Calculated properties

| Compound | Case | Theory | Remark | Result |
|---|---|---|---|---|
| splitting of surface-bound MoF5 into surface-bound MoF4 and one fluorine adatom on the (001) face of beta-Mo2N terminated by molybdenum and nitrogen | - | RPBE//rev-vdW-DF2 | this method puts whole depositions too far uphill | reaction energy relative to isolated adsorbed species, without coadsorbate interactions -0.28 eV |
| CH3C(CH2)C(CH3)CHO* dissociation to CH3C(CH)C(CH3)CHO* + H* at the (10-15) surface of ruthenium | - | r²SCAN+rVV10//rev-vdW-DF2 | not checked against measurements | reaction energy relative to isolated adsorbed species, without coadsorbate interactions 0.16 eV |
| clean (111) facet of Cu | reaction C2F3O2* → CF3* + CO2 at a full inhibitor layer of CF3COOH (bound by CF3COOH → C2O2F3* + ½ H2; 6.1 per nm²), simulation cell cross-section 1.48 nm² | r²SCAN+rVV10 | this method missed its lab check on layers' densities and losses; other bonds change too; the gaseous product is hardly bound there | ΔE_rxn (adsorbed products) 2.08 eV |
| CH3CH2CHC* dissociation into CH3CHCHC* and H* on the Si-terminated C49-TiSi2(021) surface (a < c < b) | - | optB88-vdW//rev-vdW-DF2 | not checked against measurements | reaction energy relative to isolated adsorbed species, without coadsorbate interactions -0.19 eV |
| elementary step 1,3-cyclohexadiene* → cyclo[CH2CHCHCHCHCH]* + H* over Mo(111) | chd: 1,3-cyclohexadiene | RPBE//rev-vdW-DF2 | not checked against measurements | reaction energy relative to isolated adsorbed species, without coadsorbate interactions -0.17 eV |
| amorphous SiO2 with 4.1 OH/nm² | reaction O-H* + Hf(MeCp)2Me2 → O-Hf(MeCp)Me2* + MeCpH (Hf(MeCp)2Me2 = dimethylbis(methylcyclopentadienyl)hafnium), simulation cell cross-section 1.45 nm² | HSE06-D3(BJ)//r²SCAN+rVV10 | not checked against measurements; one patch of a glass that a learned potential made; the slab has a lower form | E(adsorbed products) − E(separated reactants) -1.18 eV; overall reaction energy, separated reactants to separated products -0.36 eV; desorption energy E_des of the gas-phase product 0.83 eV |
| TiN(111) with NH adsorbed at full coverage in the would-be N positions of the next layer | reaction N-H* + MoO2Cl2 → N-MoO2Cl* + HCl, simulation cell cross-section 0.93 nm² | optB88-vdW//r²SCAN+rVV10 | not checked against measurements | E(adsorbed products) − E(separated reactants) -1.21 eV; overall reaction energy, separated reactants to separated products -0.95 eV; desorption energy E_des of the gas-phase product 0.26 eV |
| CH2CO* dissociation to CHCO* + H* at the (110) surface of tungsten | - | rev-vdW-DF2 | not checked against measurements | reaction energy relative to isolated adsorbed species, without coadsorbate interactions -0.71 eV |